Simulation summary

a-SiO2 with a surface OH coverage of 4.1 per nm², reaction [C4H12NSi]* + Mo(PhEt)2 → [C4H12NSi]Mo(PhEt)* + PhEt (Mo(PhEt)2 = bis(ethylbenzene)molybdenum) at a full inhibitor layer of bis(dimethylamino)dimethylsilane (bound by SiMe2(NMe2)2 + H* → SiC4H12N* + C2H7N; 2.1 per nm²), 1.45 nm² periodic slab, gas held at 10 Pa; transition-state theory on HSE06-D3(BJ)//r2SCAN+rVV10 (remark: not checked against measurements; from a constrained structure, not a true saddle; one patch of a glass that a learned potential made; the slab has a lower form; with estimated vibrations); Arrhenius E_a of the reaction from the adsorbed state at 250 °C 2.10 eV; decadic logarithm of the rate coefficient in s⁻¹ for reaction out of the adsorbed state at 250 °C -7.5; base-10 logarithm of the reactive sticking coefficient, 250 °C -19.8